| crystal | case | method | remark | (+3/+1) charge transition level above the a-Si3N4 VBM [eV] |
|---|---|---|---|---|
| interstitial B near the interface of SiO2 on Si3N4 | 1.1 Å into the amorphous Si3N4 from interface 2, bonded to 1 N + 2 O at charge +3, bonded to 1 N + 1 O + 1 Si at charge -1 | HISS | one site in one model; includes a wider rearrangement of the stack; its rebonding leaves an atom further out short of a bond; the same calculation in HSE06 missed its lab check | 1.59 |